## TiSi2 (Strukturbericht C54), (011) twin boundary, Cl on Ti site, substituting on the most compressed Ti site, one solute atom per 1.13 nm², with a the shortest axis and c the longest
r2SCAN results
remark: not checked against measurements; the solute relaxes over 1 Å off that site
segregation energy relative to a substitutional site in bulk TiSi2 (negative = favorable segregation): -0.15 eV

## H2 adsorbed on the α-cristobalite SiO2 (101) surface with 2.4 OSiMe3 nm⁻² and 2.4 OH nm⁻², associative (non-dissociative) adsorption at 0.61 nm⁻²
ωB97M-V//r2SCAN+rVV10 results
remark: not checked against measurements; one of several forms of this termination
adsorbate binding energy Eb (more negative = stronger binding): -0.12 eV

## Li2Sb (P-62c), r2SCAN structure
LAK results
average carrier speed at the Fermi level: 9.83 ×10⁵ m/s

## 4H-carborundum (P63mc), erbium on the carbon site, 4H structure, erbium relaxes away from the quasi-cubic carbon site to resemble an interstitial next to a vacancy, net charge +3, ignoring scattering by free carriers, mean over all directions
PBEsol (partly with r2SCAN force constants) + T-matrix and Boltzmann transport results
remark: the same calculation in r2SCAN missed its lab check on dopants that give free carriers; the defect's scattering is probably a little low; from a small supercell, whose images affect the defect strongly; sensitive to a small gap between the defect's levels
n_defect for a 10% reduction in κL at 300 K: 7.9e+17 cm^-3
n_defect for a 50% reduction in κL at 300 K: 1.3e+19 cm^-3

## hydrogenated amorphous silicon nitride (SiN:H) with 20% H (modelled as Si44N62H26), reaction Si-N + HF → Si-F + H-N of one molecule with one Si-N bond, at one 1.86 Å bond picked for a low product, with the attacked Si bonded to 4 N, and the leaving N to 3 Si at angles of 120° and 128° to the bond
rev-vdW-DF2 on r2SCAN+rVV10 geometries results
remark: barely checked against measurements; the glass is a bond-switching model; probably about 0.2 eV too low, to judge by coupled cluster on molecules
transition-state energy relative to the gas-phase molecule and pristine glass: 0.87 eV
activation barrier ΔE‡ referenced to the molecule's most stable precursor state at the bond: 0.70 eV

## La-doped wurtzite Zn0.67Mg0.33O with La on 8.33% of cation sites and charge-compensating vacancies on 4.17% of cation sites, fully relaxed, single Zn26Mg16La4O48 SQS
r2SCAN+rVV10 results
mean Born effective charge of zinc at right angles to the c axis: 2.01 e
mean transverse (Born) effective charge Z*T of Zn for displacement and polarization along c: 2.04 e
mean Born effective charge of magnesium at right angles to the c axis: 1.89 e
mean transverse (Born) effective charge Z*T of Mg for displacement and polarization along c: 2.03 e
mean Born effective charge of lanthanum at right angles to the c axis: 3.77 e
mean transverse (Born) effective charge Z*T of La for displacement and polarization along c: 4.13 e

## gas-phase dissociation AlMe2(OSiMe3)⁺ → AlMe(OSiMe3) + CH3⁺
ωB97M-V//ωB97X-D3(BJ) results
remark: not checked against measurements
energy of dissociation at 0 K: 4.42 eV

## fluorine-passivated α-Al2O3(0001) with 15.3 fluorine atoms per nm², ligand transfer F* + NbCl5 → Cl* + NbFCl4, which hands Cl to a top Al atom (originally bonded to 3 O and 3 F), 1.37 nm² slab cell
r2SCAN+rVV10 results
remark: the saddle covers only part of the step
ΔE_ZPE for the barrier measured from the adsorbed state: -0.02 eV
ZPE(TS) − ZPE(separated reactants): -0.01 eV

## bare TiN(100) surface, MoOF4 adsorbed on a full inhibitor layer of acetic acid (bound by AcOH → C2H3O2* + ½ H2; 5.6 per nm²), less one molecule per cell,, in-plane cell area 1.78 nm²
r2SCAN+rVV10 results
shortest adsorbate–surface F–Ti distance (F of the adsorbate, Ti of the surface): 2.08 angstrom
Δz of the precursor's Mo from the undisturbed layer's top heavy atom, positive above it: -0.6 angstrom
adsorbate net charge from Bader analysis: -0.87 e

## pristine tungsten (100) surface, one impact of a neutral 15 eV He atom, incident along the normal, on a line that passes 1.65 Å from W at the top and 1.80 Å from W at the top, slab at 0 K
r2SCAN molecular dynamics results
remark: not checked against measurements; one trajectory, not a mean
exit energy of the reflected He: 13.26 eV
final-to-initial energy ratio of scattered He: 88.4 %
polar exit angle θf of scattered He, measured from the normal: 15 deg
angle between the incoming and outgoing velocity vectors of the reflected helium: 165 deg

## gallium(III) arsenide (GaAs) (F-43m), ordered alloy formed by replacing 1 out of every 8 As atoms with C, cell formula Ga8As7C, SG F-43m, charge 0, tensile axis [111], other σij = 0
RPBE results
remark: not checked against measurements; earlier instabilities weren't tested
theoretical tensile strength, taken at the first true-stress peak: 8.68 GPa
engineering strain at the peak of the tensile stress–strain curve: 12.5 %
relative change in ideal tensile strength (ITS) compared with the undoped material: -9.3 %

## amorphous In-Ga-Zn-O (In:Ga:Zn = 1:2:1), In atom (bonded to 5 O; 3.50 Å from the defect) at interstitial H (charge -1; as H on metal; nearest metals Ga at 1.6 Å, Ga at 2.4 Å, Ga at 2.7 Å, Ga at 2.8 Å and Zn at 3.4 Å)
LAK on r2SCAN geometries results
remark: such values missed their lab check, which had only other elements; a learned potential made the glass; usually not the lowest form at this charge; the sign means little, as η is near 1
¹¹⁵In quadrupolar coupling constant C_Q: -250 MHz

## copper (Cu) (Fm-3m), compression ∥ [100], all other σij = 0
r2SCAN results
deformation energy (0.8% compressive strain): 0.2 meV atom⁻¹
deformation energy (2% compressive strain): 1.1 meV atom⁻¹
deformation energy (4% compressive strain): 4.1 meV atom⁻¹
deformation energy (6% compressive strain): 8.7 meV atom⁻¹
deformation energy (7% compressive strain): 11.3 meV atom⁻¹
deformation energy (7.5% compressive strain): 12.6 meV atom⁻¹

## clean silicon-terminated germanium (001) surface, 2×1, reaction SiH2Cl2(g) → SiHCl2* + H* (dissociative adsorption) at the two atoms of one dimer (bare Si and bare Si), in-plane supercell area 2.56 nm²
transition-state theory on HSE06-D3(BJ)//r2SCAN+rVV10 results
remark: r2SCAN+rVV10 missed its lab check on barriers
common logarithm of the barrier-crossing frequency per free site, in s⁻¹, from the gas at 1 Torr and 300 °C: 4.0
common logarithm of the barrier-crossing frequency per free site, in s⁻¹, from the gas at 1 Torr and 400 °C: 3.6
common logarithm of the barrier-crossing frequency per free site, in s⁻¹, from the gas at 1 Torr and 500 °C: 3.3
log10 of the surface reaction rate constant in s⁻¹, starting from the adsorbed state, at 300 °C: 10.1
log10 of the surface reaction rate constant in s⁻¹, starting from the adsorbed state, at 400 °C: 10.4
log10 of the surface reaction rate constant in s⁻¹, starting from the adsorbed state, at 500 °C: 10.7

## monoclinic hafnium dioxide, oxygen vacancy next to tin on the hafnium site, charge +2, on the O site with 3 Hf at 2.04 to 2.14 Å, atom: O with 3 Hf at 2.08 to 2.41 Å and 1 Sn at 2.13 Å, 2.1 Å from the defect
r2SCAN ΔSCF results
remark: such values missed their lab check
O 1s core-level shift relative to the same site in the perfect crystal: 0.90 eV
O 1s binding energy minus its site-averaged value in the defect-free lattice: 1.14 eV
initial-state contribution to the O 1s core-level shift relative to the same site in the perfect crystal: 1.10 eV
final-state relaxation contribution to the O 1s BE shift from the perfect-lattice value at the same site: -0.20 eV

## decomposition of MoNBr* to MoBr* + N* on the Mo/N-terminated (001) surface of β-Mo2N
r2SCAN+rVV10//rev-vdW-DF2 results
remark: the same calculation in rev-vdW-DF2 missed its lab check; the surface itself rearranges
activation energy from the adsorbed reactant: 0.84 eV

## hydrogen diffusion from below toward the Rh(111) surface, H areal density 1.8 nm⁻², initial state: most stable site 2.15–4.3 Å deep, final state: most stable subsurface site ≤ 2.15 Å deep, no tunneling
r2SCAN+rVV10 + harmonic transition-state theory on rescaled rev-vdW-DF2 geometries and vibrations results
remark: the slab may have a lower magnetic state
log10 k (k in s⁻¹) at 200 °C: 6.8
log10 k (k in s⁻¹) at 300 °C: 7.8
log10 k (k in s⁻¹) at 400 °C: 8.6

## the aqueous equilibrium [In(C4H5O6)(H2O)5]²⁺ ⇌ [In(C4H4O6)(H2O)4]⁺ + H2O + H⁺, ligand, in any protonation state: L-tartrate
ωB97M-V/C-PCM//B3LYP-D4 with no outer waters and a literature proton hydration energy results
remark: the same calculation in ωB97M-V/SMD missed its lab check
pK_a at 25 °C: -6.5

## wurtzite gallium(III) nitride, tungsten on the gallium site, overall spin moment 1 μB when the defect charge is +2, 2 μB when it is +1
HSE06 + one-dimensional multiphonon theory results
remark: other routes probably dominate; such values missed their lab check badly, and real capture can be far faster
direct NMP electron capture cross section, 300 K, charge state +2: 1.3e-16 cm²
direct NMP electron capture cross section, 150 K, charge state +2: 1.4e-16 cm²
direct NMP electron capture cross section, 450 K, charge state +2: 1.8e-16 cm²
Cn (300 K, direct multiphonon capture, defect charge q = +2 before capture): 3.4e-09 cm³/s
apparent activation energy for thermally activated electron capture, from σn(T) near 300 K, capture at charge +2: 0.01 eV

## silicon (space group Fd-3m) with a substitutional tellurium concentration of 1.5×10²¹ atoms/cm³ (3.12 at.%), periodic charge-neutral doping, pristine r2SCAN lattice constants, SOC not included
TASK on r2SCAN geometries results
remark: not checked against measurements
electron–dopant scattering potential (rms matrix element × cell volume) for states 1.15 Å⁻¹ apart and 0.13 eV from the band edge: 88 eV Å³

## Cu2O (Pn-3m), vacancy of O next to a vacancy of O, charge 0
r2SCAN results
remark: such values missed their lab check, which had only other elements
Cu 2p core-electron binding energy shift ΔCEBE referenced to defect-free bulk (initial-state model, mean of 6 atoms at a distance of 1.9 Å from the defect centre): 0.04 eV
Cu 2p core-electron binding energy shift ΔCEBE referenced to defect-free bulk (initial-state model, mean of 2 atoms at a distance of 3.3 Å from the defect centre): -0.11 eV
Cu 2p core-electron binding energy shift ΔCEBE referenced to defect-free bulk (initial-state model, mean of 6 atoms at a distance of 3.5 Å from the defect centre): 0.09 eV

## wz-Ga0.75Sc0.25N with a cation-site In concentration of 16.7%, fully relaxed, single Ga28Sc12In8N48 SQS
r2SCAN results
remark: not checked against measurements
static dielectric constant perpendicular to c at fixed strain: 10.81
c-axis static dielectric constant, strain-clamped: 12.85

## tetraboron carbide (B4C) (Cm), chlorine on the carbon site, at the 2a Wyckoff position with 4 B nearest neighbours, average distance 1.56 Å
HSE06 results
remark: the carriers may be the host's own; the host's gap may be too narrow
ε(0/2−) − Ev: 3.04 eV
Ec − ε(0/2−): 0.75 eV

## NbSi2 (P6222), interstitial B
r2SCAN + defect scattering theory results
remark: not checked against measurements
Tr(Δρ0)/(3c) (c → 0): 29.3 μΩ cm per at.%
dilute-limit defect resistivity per at.% for current along a: 35.6 μΩ cm per at.%
c-axis residual resistivity per atomic percent in the dilute limit: 16.8 μΩ cm per at.%

## conversion of surface-bound cyclo[CH(O)CHCH2CHCHCH] to cyclo[CCH(O)CHCH2CHCH] by O adatoms, with OH* as co-product, on Ir(211)
harmonic transition-state theory on rev-vdW-DF2 results
remark: this method missed its lab check on barriers
base-10 logarithm of the per-site forward rate constant in s⁻¹ at 200 °C and unit coverages: -2.5
base-10 logarithm of the per-site forward rate constant in s⁻¹ at 300 °C and unit coverages: 0.3
base-10 logarithm of the per-site forward rate constant in s⁻¹ at 400 °C and unit coverages: 2.2
log₁₀(k_−1/s⁻¹), reverse step, per site with θ = 1 for each reacting adsorbate, T = 300 °C: 3.4

## bare AlN(10-10) surface, Si atom (in C4H12NSi; bonded to 2 C and N, and to N of the surface) of reacted SiMe3(NMe2) (split into C4H12NSi (on Al and N) and CH3 (on Al)), adsorption density 1.08 nm⁻²
r2SCAN ΔSCF on r2SCAN+rVV10 geometries results
remark: its lab check passed, but had no case like this; other products may be lower
binding energy Eb of the silicon 2p3/2 level with respect to the vacuum level of the surface without adsorbates (calibrated to one measured line): 106.30 eV

## pristine aluminum (111) substrate, Mo atom (in Cl2MoO2; bonded to 2 Cl and 2 O, and to 3 Al of the surface) of reacted MoO2Cl2 (split into ClMo (on Al), 2 × O (on Al) and Cl (on Al)), adsorption density 0.91 nm⁻²
r2SCAN on r2SCAN+rVV10 geometries results
remark: other products may be lower
net Bader charge of the molybdenum atom in the ground state: -0.30 e
Bader atomic charge q(Mo) in the core-hole final state, hole charge counted: -0.51 e
change in adsorbate Bader electron population from the ground state to the core-hole state (overestimates electron transfer): 1.11

## C2H6 on Ni-terminated δ-Ni2Si(100), axes b < a < c
rev-vdW-DF2 results
d_min(H–Ni), adsorbate H to surface Ni: 1.82 angstrom
longest C-H bond length in the adsorbate: 1.13 angstrom
C–C bond length in the adsorbate: 1.52 angstrom

## Si–O bond cleavage in Si(OSiH3)3-OH (a cluster model of SiO2) by F⁻ in aqueous solution, 3 extra explicit H2O, [etchant] = 1 M, associative pathway
ωB97M-V/SMD//B3LYP-D4 results
remark: this method missed its lab check
electronic energy of the reactant complex relative to the isolated reactants: -55.6 kJ/mol
electronic energy of the first saddle point (Si–F bond formation) measured from the separated reactants: -40.5 kJ/mol
ΔE_elec of the intermediate (adduct) vs. separated reactants: -62.3 kJ/mol
electronic energy of the second transition state (Si–O bond breaking with hydrogen transfer) with respect to the isolated reactants: 25.1 kJ/mol
electronic energy of the product complex relative to the isolated reactants: -62.0 kJ/mol

## Nb3Ru5B2 (P4/mbm), at the r2SCAN equilibrium geometry
PBEsol results
average carrier speed at the Fermi level: 4.46 ×10⁵ m/s

## gas-phase reaction IrHF4 → IrF3 + HF
CCSD(T)//PBE0-D3(BJ) results
remark: not checked against measurements; spin-orbit coupling is treated only roughly; a ground state's spin is unsure
Δ‡H at 298 K (one step): 62.0 kJ/mol

## β-Si3N4(0001) with 6.0 OH and 6.0 NH per nm², bis(cyclopentadienyl)dimethylhafnium adsorbed, 1.50 nm² cell
transition-state theory on r2SCAN+rVV10 results
remark: not checked against measurements; the slab has a lower form
activation energy for molecular desorption from the Arrhenius equation at 250 °C: 0.58 eV
log10 of the pre-exponential for desorption of the adsorbed molecule without reaction, in s⁻¹, at 250 °C: 17.6
decadic logarithm of the molecular desorption rate constant in s⁻¹ at 150 °C: 10.7
decadic logarithm of the molecular desorption rate constant in s⁻¹ at 250 °C: 12.1
decadic logarithm of the molecular desorption rate constant in s⁻¹ at 350 °C: 12.9